formula & system & theory & remark & Bader charge on the reacting Al atom in the transition state [e] & Bader charge on the reacting H atom in the transition state [e] \\
\hline
amorphous Al₂O₃ surface with an OH density of 7.2 nm⁻² & reaction C7H5O2* + H* → PhCOOH at a full inhibitor layer of benzoic acid (bound by PhCOOH + OH* → C7H5O2* + H2O; 4.5 per nm²), simulation cell cross-section 1.11 nm² & r²SCAN+rVV10 & one patch of a glass that a learned potential made; the saddle may be that of another motion; the slab has a lower form & 2.59 & 0.64 \\